Computed values

Q: What does DFT (LDA) give for YSc2AlN4 (space group No. 8) ((100)-plane biaxial strain: -1.5%)?
A: The calculated smallest direct gap is 1.169 eV.